* (001) BC₂Sc₂ surface in I4/mmm, slab: large: RPBE RPBE ΔE_ads(*H) 0.00 eV
* ZrTi2N in P63/mmc, (0001) surface, slab: large: RPBE RPBE ΔE_ads(*H) -1.26 eV, adsorption energy of OH calculated with the RPBE functional -2.304 eV, ΔE(*H) − ΔE(*OH) (GGA-RPBE) 1.04 eV
* BaRu3Sn6 in Cmcm, (010) surface: RPBE RPBE ΔE_ads(*H) -0.59 eV, RPBE ΔE_ads(*N) 0.64 eV, hydrogen adsorption energy minus nitrogen adsorption energy calculated with the RPBE functional -1.237 eV
* Ag₃In₂ in P-3m1: RPBE (remark: relaxed again to a volume 9% larger than its try's) RPBE ΔE_ads(*H) 0.50 eV
* (101) GeZr₃ surface in P4₂/n, slab: large: RPBE RPBE ΔE_ads(*H) -1.18 eV
* (121) Cu₄Hf₃Si₄ surface in Immm: RPBE RPBE ΔE_ads(*H) -0.27 eV
* FeB-type thorium monosilicide: RPBE (remark: −0.25 eV on another face) RPBE ΔE_ads(*H) -0.45 eV
* (0001) Ga₃Ti₂Zr₃ surface in P6₃/mcm, slab: large: RPBE RPBE ΔE_ads(*H) -1.183 eV